VInBiF6 [P3] by MACE-MPA-0 (machine-learned potential) (remark: doubtful: it relaxed to a cell whose proportions differ from the given one's by over 8%; without LO-TO splitting) => highest zone-center phonon 371 cm⁻¹
MgMoRuIr [F-43m] by PBEsol (remark: without LO-TO splitting) => highest zone-center phonon 344 cm⁻¹
EuMn2P2 [P-3m1] by HSE06 (remark: doubtful; without LO-TO splitting) => highest zone-center phonon 273 cm⁻¹
Hf2InN [R-3m] by r²SCAN (remark: without LO-TO splitting) => highest zone-center phonon 525 cm⁻¹
V2Fe [P-3m1], at 2.5 GPa by SevenNet-l3i5 (machine-learned potential) (remark: without LO-TO splitting) => highest zone-center phonon 312 cm⁻¹
Ti2VSi3 [Amm2], +1.6% biaxial strain in the (100) plane by HSE06 (remark: without LO-TO splitting) => highest zone-center phonon 418 cm⁻¹
Mg2CdZnS4 [Cm] by MACE-MPA-0 (machine-learned potential) (remark: without LO-TO splitting) => highest zone-center phonon 333 cm⁻¹
LaHfPd2 [P4/mmm] by PBEsol (remark: without LO-TO splitting) => highest zone-center phonon 150 cm⁻¹
antiperovskite Ca3SnO, +2.25% biaxial strain in the (110) plane, other dimensions held by optPBE-vdW (remark: without LO-TO splitting) => highest zone-center phonon 275 cm⁻¹
CdHg4S5 [Imm2] by PET-OMat-S (machine-learned potential) (remark: without LO-TO splitting) => highest zone-center phonon 262 cm⁻¹
Co2NiGe2 [R3m] by SevenNet-l3i5 (machine-learned potential) (remark: without LO-TO splitting) => highest zone-center phonon 266 cm⁻¹
AgLi4NBr2 [R-3m], on the lattice of NaLi4NBr2 by MACE-MPA-0 (machine-learned potential) (remark: without LO-TO splitting) => highest zone-center phonon 613 cm⁻¹